The reaction Zn* + CO(g) → Zn(CO)* at a top Zn atom (originally bonded to 5 F) on ZnF2(110) surface (surface unit cell of 1.65 nm²) was studied in rev-vdW-DF2//r2SCAN+rVV10 (remark: not checked against measurements), where its energy change on ligand uptake equals -0.56 eV. Within ωB97M-V//r2SCAN+rVV10, the reaction Ca* + Hacac(g) → Ca(acac)* + H* (on O) at a top Ca atom (originally bonded to 5 O) on clean CaO(100) (surface unit cell of 1.37 nm²) (remark: not checked against measurements) is found to have an energy change on ligand uptake of -2.30 eV.